{"formula": "BaSeS", "sg": "Cc", "case": "(010) slab, 4.9 Å thick layer", "xc": "PBE+D3", "ionization potential [eV]": 5.3}